First-principles data

Within LC-ωPBE, a Si dangling bond backed by O_2Ge in the interface region of SiO$_2$ on the Ge(001) substrate (1.1 Å into the amorphous SiO2 from interface 2, total charge 0, reaction: Si• + NH3 → Si-NH2 + H) (remark: one path at one site in one model; the bonds that change differ from those named; the released atom ends up bonded, not free; an end point may not be fully relaxed; more than one step, with one saddle converged; the path dips below its end; the products have a lower arrangement; not checked against measurements) is found to have an activation energy for the reverse reaction, E$_a$,r of 0.48 eV. The etch step (*N)2(*NH)SiF + HCl(g) → (*N)(*NH)SiClF + *NH (HCl breaking the Si-N back bond (to *N)) on amorphous Si$_3$N$_4$ with surface concentrations [F] = 4.3 nm⁻² and [NH] = 4.3 nm⁻² (at the Si that starts bonded to F at 1.59, N at 1.69, N at 1.80 and N at 1.84 Å, whose 1.80 Å bond breaks, 1.16 nm² cell) was studied in HSE06-D3(BJ)//r²SCAN+rVV10 (remark: r2SCAN+rVV10 missed its lab check on barriers; a ligand bridges two atoms, which the equation doesn't show; its edge-sharing tetrahedra may be unusually reactive; one patch of a glass that a learned potential made; one site of one small amorphous model; the surface is metastable, as it has a lower form), where its ΔE‡_rev equals 0.61 eV.